Compound, System, Theory, Remark, C-Si bond length in the transition state (breaking bond) [Å], Magnitude of the imaginary frequency at the transition state in the rigid-slab approximation [1/cm], "q_ads(TS), net Bader charge [e]", ΔZPE‡ (forward) [eV]
formation of CH3* and SiH3* from SiH3CH3* on the Si-terminated (10-12) face of NbSi2 precoated with silicon at 13.7 at./nm², lateral cell area: 1.53 nm², rev-vdW-DF2, the layer has a lower arrangement that the search missed, 2.20, 367, -0.11, -0.05
the reaction SiBr2CH3* → CH3* + SiBr2* on Si-terminated HfSi(210) (axes b < c < a), -, rev-vdW-DF2, -, 3.07, 85, -0.91, -0.07